r2SCAN meta-GGA run on F6Na2Sn in P-31m, no. 162, Hg replacing Na (HgNa), on 1 of 6 sublattice sites finished: lattice parameter a = 5.566 Å, c-axis length = 4.769 Å, ⟨d_NN⟩ (dopant site, 6-fold coordination) = 2.500 Å, lattice volume change on a per-atom basis = 5.697 %